{"formula": "surface reaction CH3C(C)C(CH2)O_ads → CH3C(C)C(CH)O_ads + H_ads on single-crystal Ru(0001)", "xc": "optB88-vdW//rev-vdW-DF2", "remark": "not checked against measurements", "reaction energy with each species adsorbed separately [eV]": 0.14}